Calculated properties

Compound  Space group  Theory  Electron effective mass [m_0]
ZrCdBr₆  P-31c, trigonal  r2SCAN+rVV10  3.40
K2CeSnSe4  P2/m  r2SCAN+rVV10  41.00
RhCaLiF₆  P-31c, trigonal  r²SCAN  18.00
ordered Cs₀.₅K₁.₅TlBr₃  C2/m, monoclinic  r2SCAN+rVV10  0.72
Sc2Zr5O13  R3  r²SCAN  4.70
AuYSrTe₃  Pnma, orthorhombic  r2SCAN+rVV10  0.62
CrAlCa₂O₅  Ima2, orthorhombic  r2SCAN+U  0.90
K3Er3ZrSe8  R-3m  r2SCAN+rVV10  0.85
FeNiTeO₆  P4₂nm, tetragonal  r2SCAN+U  4.30
BaF₄  P2₁/m, monoclinic  r²SCAN  3.60
KCO₂N₆  P-1, triclinic  r²SCAN  3.60
Ba₂NH (barium hydride nitride)  R-3m, rhombohedral  r²SCAN  0.92